Task: estimate the PBEsol result for the (100) surface plane of CuPt5 (C2/m) (slab thickness = 11.6 Å).
Answer: work function Φ 5.83 eV

Q: What does PET-MAD-S 1.6 (machine-learned potential) give for CuRu4Nb3 (I4/mmm)?
A: The cell volume per atom is 15.1 Å³/atom.

Task: estimate the r2SCAN+rVV10 result for MnIr3 (P63/mmc) (remark: not the ground state).
Answer: cell volume per atom 13.7 Å³/atom

Task: estimate the HSE06 result for a neutral Ni vacancy (site 4 of 4) in RhNi4CuAl6 (Amm2) (24-atom cell, from the pure elements) (remark: doubtful: it includes the strain energy of another functional's geometry).
Answer: defect formation enthalpy ΔHf 1.33 eV

Task: estimate the r²SCAN result for the (10-10) surface plane of GaCu3Ca2 (P63/mmc) (slab thickness = 4.6 Å).
Answer: surface energy σ 0.80 J m-2

Q: What does HSE06 give for a (001) slab of Sc3GeS2 (parent-cubic {110} orientation, with a thickness of about 11 Å)?
A: The work function Φ is 2.46 eV.

Task: estimate the r²SCAN result for Sb(Cd) in CdAg2SiSe4 (I-42m) (1 out of 4).
Answer: lattice parameter a 5.997 angstrom, length of lattice vector c 11.64 angstrom, ⟨dNN⟩ (dopant site, 4-fold coordination) 2.807 angstrom and volume change per atom 1.736 %

Task: estimate the PBEsol result for a neutral Cu vacancy in Au2Cu2Sn (P4/mbm) (30-atom cell, from the pure elements) (remark: doubtful).
Answer: defect formation enthalpy ΔHf 0.19 eV

Q: What does r2SCAN50 give for Ca(Mn)⁰ in WMnCa2N4 (Pmn21) (32-atom simulation cell)?
A: The computed largest energy gap near the Fermi level is 5.684 eV, the computed E_gap (HOMO-LUMO) is 5.684 eV, the cell spin magnetic moment is 5 μ_B and the largest atomic spin magnetic moment is 4.333 μ_B.

Q: What does r²SCAN give for V(Te)⁰ (site 3 of 3) in copper germanium telluride (Fdd2) (24-atom cell, μi = μi(pure element))?
A: The defect formation enthalpy ΔHf is 1.49 eV.

Q: What does r²SCAN give for the (101) surface plane of mercury sulfide (P42/mnm) (slab thickness = 14.4 Å)?
A: The mean distance to the closest neighbouring atom is 2.354 angstrom, the z_max − z_min of the slab's atomic positions is 12.74 angstrom and the minimum interatomic distance is 2.347 angstrom.

Task: estimate the PET-OMat-S (machine-learned potential) result for V(Cd)⁰ in ZnCdMgS3 (Cm) (36-atom cell, μi = μi(pure element)).
Answer: defect formation enthalpy ΔHf 4.00 eV

Task: estimate the PBEsol result for Fe(Ni)⁰ (site 5 of 5) in Ni8PtFe3 (P2/m) (24-atom simulation cell).
Answer: mean outward NN displacement Δr around the defect 0.003 angstrom and maximum host-atom displacement 0.009 angstrom

Task: estimate the r2SCAN+rVV10 result for the (010) surface plane of strontium iron niobate (P21/c) (slab thickness = 5.6 Å) (remark: not the ground state).
Answer: electron affinity 2.57 eV

Task: estimate the optB86b-vdW result for ScNbSi (P4/nmm).
Answer: electronic density of states near the Fermi level (within about 0.2 eV) 0.987 states/eV per atom

Q: What does LDA give for S substituting for N (site 2 of 2) in ScTi5N6 (C2/m) (1 in 24)?
A: The electronic density of states near the Fermi level (within about 0.4 eV) is 0.391 states/eV per atom.

Task: estimate the PBEsol result for the (110) surface plane of holmium phosphate (I41/amd) (slab thickness = 9.8 Å).
Answer: largest atomic spin magnetic moment 3.883 μ_B

Task: estimate the MACE-MPA-0 (machine-learned potential) result for Ga2In3Te5 (C2/m).
Answer: lowest optical phonon frequency at Γ (imaginary shown as negative) 32.21 cm-1

Task: estimate the PET-OMat-S (machine-learned potential) result for v(N)⁰ (next to 3 Cr and 3 V) in WV2CrN4 (P-6m2) (32-atom cell, μi = μi(pure element)).
Answer: defect formation enthalpy ΔHf 2.31 eV

Task: estimate the r²SCAN result for Au(Ag) (site 2 of 2) in Al5Ag (P3m1) (1 out of 8).
Answer: lattice parameter a 2.861 angstrom, length of lattice vector c 27.41 angstrom, ⟨dNN⟩ (dopant site, 12-fold coordination) 2.826 angstrom and volume change per atom 0.015 %

Task: estimate the r2SCAN+D3(BJ) result for an atomically thin sheet of GaHgTeI (P3m1) (thickness 1 layer) (remark: doubtful).
Answer: ionisation energy 5.71 eV

Q: What does r2SCAN+SOC give for V(Y)⁰ (site 2 of 3) in Y5CS5 (P-1) (33-atom simulation cell)?
A: The electronic density of states near the Fermi level (within about 0.4 eV) is 0.017 states/eV per atom.

Q: What does TASK give for magnesium germanium phosphide (Fdd2)?
A: The median of the optical transition energies is 5.519 eV.

Task: estimate the rev-vdW-DF2 result for Al6Te5Se3 (Pm).
Answer: enthalpy of formation -0.49 eV/atom

Q: What does r2SCAN+SOC give for PtTi15C10 (R3m)?
A: The electronic density of states near the Fermi level (within about 0.4 eV) is 0.518 states/eV per atom.

Q: What does PBEsol give for V(Fe)⁰ in Zn3FeHf4 (P4/mmm) (32-atom simulation cell)?
A: The mean outward NN displacement Δr around the defect is -0.029 angstrom and the maximum host-atom displacement is 0.030 angstrom.

Task: estimate the optPBE-vdW result for Fe(Co) in Ni3CoNb2 (P63/mmc) (1 out of 6) (remark: doubtful).
Answer: cell spin magnetic moment 5.864 μ_B

Q: What does r²SCAN give for Zn12Sb5As3O24 (P1)?
A: The hole effective mass (harmonic mean over directions) is 2.865 mₑ, the shear modulus (VRH average) is 17.26 GPa, the Hill Young's modulus EH is 43.66 GPa, the maximum zone-centre vibrational frequency of the computational cell is 773.3 cm-1, the mixing energy relative to Zn3As2O6 and Zn3Sb2O6 in the P21/c structure is 1.006 meV/atom and the Poisson's ratio (Hill) is 0.265.

Q: What does PBEsol give for Hf(La) (19-fold site) in Ti2La2SiO9 (C2/m) (1 out of 4) (remark: doubtful: the moment doesn't fit the electron count, so bands are partly filled on this k-mesh)?
A: The computed largest energy gap near the Fermi level is 2.806 eV and the computed E_gap (HOMO-LUMO) is 0.000 eV.

Task: estimate the HISS result for V(Pt)⁰ (site 3 of 5) in Pt14FeTa (P4/mmm) (32-atom simulation cell).
Answer: largest atomic spin magnetic moment 3.867 μ_B

Task: estimate the r²SCAN result for V(Pd)⁰ (11-fold site) in Pd5TiSi (P4/mmm) (28-atom simulation cell).
Answer: electronic density of states near the Fermi level (within about 0.4 eV) 0.544 states/eV per atom

Task: estimate the r²SCAN result for the (10-11) surface plane of Ag6Au7 (R-3m) (slab thickness = 13.9 Å).
Answer: mean distance to the closest neighbouring atom 2.763 angstrom, z_max − z_min of the slab's atomic positions 13.11 angstrom and minimum interatomic distance 2.692 angstrom